First-principles data

Mn2SrBa2O8 (R-3m), biaxially strained by +0.75% in the (0001) plane by PBEsol → net moment 0.31 μB per atom
CsCl-type MnNi, ε_[111] = +1.5%, uniaxial by r²SCAN+rVV10 → net moment 2.41 μB per atom
Au2Ti (I4/mmm) by PBEsol+SOC → net moment 0.10 μB per atom
Fe2Pt5Co (I4/mmm) by BEEF-vdW → net moment 1.27 μB per atom